At the GGA-PBEsol level, a (11-20) film of InGaNAs (about 7 Å thick (on the ordered crystal's own axes), with P for the outermost As) shows an average nearest-neighbor distance of 2.147 Å, a thickness d from the bottommost to the topmost atom of 6.589 Å and a nearest-neighbour distance from a substitution site to the rest of the slab of 2.497 Å.

According to r²SCAN, a (001) slab of Ni3In2Bi2 (C2/m) (film thickness 15.4 Å) has an average nearest-neighbor distance of 2.609 Å, a separation of the film's two opposite outermost atomic planes of 13.92 Å and a smallest interatomic separation of 2.463 Å.

According to GGA-PBE, a (100) slab of SnGeO4 (P-421m) (film thickness 9.3 Å) has an average nearest-neighbor distance of 1.918 Å, a separation of the film's two opposite outermost atomic planes of 9.124 Å and a smallest interatomic separation of 1.833 Å.

At the GGA-PBEsol level, a (11-20) slab of In5PAs3Sb (R3m) (film thickness 8.7 Å) shows an average nearest-neighbor distance of 2.615 Å, a separation of the film's two opposite outermost atomic planes of 7.768 Å and a smallest interatomic separation of 2.518 Å.

According to GGA-PBEsol, a (100) slab of AlSnN2Br (I-4m2) (film thickness 3.7 Å) has an average nearest-neighbor distance of 1.947 Å, a separation of the film's two opposite outermost atomic planes of 5.371 Å and a smallest interatomic separation of 1.750 Å.

At the PBE+D3(BJ) level, a freestanding sheet of SnGeSb4Se8 (Cm) (thickness of 2 layers) shows an average nearest-neighbor distance of 2.775 Å, a thickness d from the bottommost to the topmost atom of 23.55 Å and an average interlayer spacing of 13.04 Å.

At the GGA-PBEsol level, a (100) slab of marcasite-type RuAs2 (Pnnm) (film thickness 8.1 Å) shows an average nearest-neighbor distance of 2.391 Å, a separation of the film's two opposite outermost atomic planes of 7.302 Å and a smallest interatomic separation of 2.365 Å.

According to GGA-PBEsol, a freestanding sheet of SnPbO2 has an average nearest-neighbor distance of 2.236 Å, a thickness d from the bottommost to the topmost atom of 2.525 Å, a lattice parameter along the a axis of 5.458 Å, a unit cell dimension b of 5.475 Å, an average bond length from Pb to its 4 closest atoms of 2.335 Å and an average bond length from Sn to its 4 closest atoms of 2.203 Å.

According to LDA, a (001) slab of AuAg3 (C2/m) (film thickness 9.8 Å) has an average nearest-neighbor distance of 2.778 Å, a separation of the film's two opposite outermost atomic planes of 8.836 Å and a smallest interatomic separation of 2.746 Å.

At the GGA-PBE level, a (11-20) slab of PbSi2Ge3 (P3m1) (film thickness 6.2 Å) shows an average nearest-neighbor distance of 2.475 Å, a separation of the film's two opposite outermost atomic planes of 5.229 Å and a smallest interatomic separation of 2.360 Å.

According to r²SCAN, a (010) slab of Ba3P4 (Fdd2) (film thickness 18.3 Å) has an average nearest-neighbor distance of 2.650 Å, a separation of the film's two opposite outermost atomic planes of 16.71 Å and a smallest interatomic separation of 2.220 Å.

According to GGA-PBE, a (0001) slab of Al2Cu (P-3m1) (film thickness 18.7 Å) has an average nearest-neighbor distance of 2.606 Å, a separation of the film's two opposite outermost atomic planes of 16.72 Å and a smallest interatomic separation of 2.584 Å.

According to GGA-PBEsol, a (11-20) slab of wurtzite ZnS (P63mc) (film thickness 9.5 Å) has an average nearest-neighbor distance of 2.277 Å, a separation of the film's two opposite outermost atomic planes of 7.819 Å and a smallest interatomic separation of 2.233 Å.

At the GGA-PBEsol level, a (110) slab of NbTaMo2 (Fm-3m) (film thickness 4.5 Å) shows an average nearest-neighbor distance of 2.631 Å, a separation of the film's two opposite outermost atomic planes of 2.158 Å and a smallest interatomic separation of 2.630 Å.

According to GGA-PBEsol, a (010) slab of FeSb2 (Pnnm) (film thickness 6.4 Å) (remark: doubtful) has an average nearest-neighbor distance of 2.466 Å, a separation of the film's two opposite outermost atomic planes of 5.191 Å and a smallest interatomic separation of 2.439 Å.

At the r²SCAN level, the (11-20) surface of CdZnTe2 (P3m1) (6.6 Å film) shows an average nearest-neighbor distance of 2.653 Å, a separation of the film's two opposite outermost atomic planes of 4.984 Å and a smallest interatomic separation of 2.578 Å.

At the GGA-PBE level, the (100) surface of Fe3PtNi2 (Cmmm) (5.5 Å film) shows an average nearest-neighbor distance of 2.497 Å, a separation of the film's two opposite outermost atomic planes of 3.746 Å and a smallest interatomic separation of 2.437 Å.

According to GGA-PBEsol, a (110) slab of modified-fluorite RuO2 (film thickness 6.8 Å) has an average nearest-neighbor distance of 1.886 Å, a separation of the film's two opposite outermost atomic planes of 6.558 Å and a smallest interatomic separation of 1.849 Å.

According to GGA-PBE, the (001) surface of PdSbTe (P213) (10.0 Å film) has an average nearest-neighbor distance of 2.685 Å, a separation of the film's two opposite outermost atomic planes of 8.188 Å and a smallest interatomic separation of 2.650 Å.

At the GGA-PBE level, the (11-20) surface of PdNi (R-3m) (8.1 Å film) shows an average nearest-neighbor distance of 2.524 Å, a separation of the film's two opposite outermost atomic planes of 6.845 Å and a smallest interatomic separation of 2.429 Å.

At the GGA-PBEsol level, a (010) slab of IrPtSi2 (P21/m) (film thickness 3.5 Å) shows an average nearest-neighbor distance of 2.350 Å, a separation of the film's two opposite outermost atomic planes of 2.427 Å and a smallest interatomic separation of 2.340 Å.

At the GGA-PBEsol level, a (100) slab of Co2ZrSi2 (I4/mmm) (film thickness 5.6 Å) shows an average nearest-neighbor distance of 2.321 Å, a separation of the film's two opposite outermost atomic planes of 3.984 Å and a smallest interatomic separation of 2.170 Å.

According to GGA-PBE, a (100) slab of tetragonal ZrO2 (film thickness 5.4 Å) has an average nearest-neighbor distance of 2.062 Å, a separation of the film's two opposite outermost atomic planes of 4.007 Å and a smallest interatomic separation of 2.022 Å.

At the GGA-PBEsol level, a (100) slab of AlB2N3 (I-4m2) (film thickness 4.1 Å) shows an average nearest-neighbor distance of 1.581 Å, a separation of the film's two opposite outermost atomic planes of 2.833 Å and a smallest interatomic separation of 1.512 Å.